DFT results

1. Zn$_{5}$Se$_{4}$S in No. 156: r²SCAN+rVV10 magnetic moment 0.00 μB/atom
2. TiW in No. 227: r2SCAN magnetic moment 0.44 μB/atom
3. Nb$_{4}$Pd$_{5}$ in No. 139: r2SCAN magnetic moment 0.00 μB/atom
4. LiCoMnO$_{4}$ in No. 91: r2SCAN magnetic moment 0.43 μB/atom
5. dihafnium selenide (Hf$_{2}$Se) in No. 58: r²SCAN+rVV10 magnetic moment 0.00 μB/atom
6. NpPd$_{7}$ in No. 225: PBEsol magnetic moment 0.34 μB/atom
7. Hf$_{2}$ZnN in No. 63: r2SCAN magnetic moment 0.00 μB/atom
8. RbNa$_{3}$Ag$_{8}$ in No. 160: r2SCAN magnetic moment 0.00 μB/atom
9. CdZnSe2 in P-4m2: HSE06 magnetic moment 0.00 μB/atom
10. CaHg$_{2}$Bi in No. 139: r2SCAN magnetic moment 0.00 μB/atom
11. Zn$_{2}$SnSiP$_{4}$ in No. 82: r2SCAN magnetic moment 0.00 μB/atom
12. SrRhBe in No. 129: vdW-DF3-opt2 magnetic moment 0.00 μB/atom
13. Ba$_{3}$(CO$_{3}$)Cl$_{4}$ in No. 62: r2SCAN magnetic moment 0.00 μB/atom
14. Tl$_{3}$GaF$_{6}$ in No. 225: r²SCAN+rVV10 magnetic moment 0.00 μB/atom
15. Sr2Au3As in Imm2: r2SCAN magnetic moment 0.00 μB/atom
16. Co3Si in P63/mmc: LDA magnetic moment 0.00 μB/atom
17. Cu$_{2}$CdSnSeS$_{3}$ in No. 8: HSE06+D3 magnetic moment 0.00 μB/atom
18. W$_{4}$Ni$_{2}$C in No. 227: r2SCAN magnetic moment 0.00 μB/atom
19. TiV$_{6}$Mo$_{3}$ in No. 11: r2SCAN magnetic moment 0.00 μB/atom
20. LiCuGa$_{2}$S$_{4}$ in No. 82: r2SCAN magnetic moment 0.00 μB/atom
21. BaSn(BO3)2 in R-3: r2SCAN magnetic moment 0.00 μB/atom
22. TlEr$_{3}$Te$_{2}$ in No. 12: r²SCAN+rVV10 (remark: 4f moments left out) magnetic moment 0.00 μB/atom
23. Y4CuI5 in C2/m: HSE06 magnetic moment 0.00 μB/atom
24. Bi3Mo2SbO12 in P1: r2SCAN magnetic moment 0.00 μB/atom